DFT results

Experiment gives CdO (Fm-3m) a mean surface energy of 0.5 J/m² (rough surface enthalpy from heat of dissolution of powder, heat of solution calorimetry). optB86b-vdW predicts that the (001) surface plane of B1 cadmium oxide (thickness t = 14.1 Å) (remark: doubtful: it includes the strain energy of another functional's geometry) has a surface energy of 0.8 J m-2.

MACE-MPA-0 (machine-learned potential) predicts that Ti3Co2NiSi3 (space group Amm2) (remark: without LO-TO splitting) has a highest phonon wavenumber at q = 0 (without LO–TO splitting) of 407 cm⁻¹.